Computed values

SrMg2As2 [I4/mmm, #139] was studied in GGA-PBEsol (remark: doubtful: the gap is so narrow that the bands may be inverted), where its mean electron effective mass equals 0.24 electron masses.

Within SOGGA11, Na2PdO3 [C2/m, #12] is found to have a mean electron effective mass of 1.93 electron masses.

Within GGA-PBEsol, RbLiTeBr6 [P312, #149] is found to have a mean electron effective mass of 1.57 electron masses.

Li2TlBiO4 [I-42m, #121] was studied in HSE, where its mean electron effective mass equals 0.79 electron masses.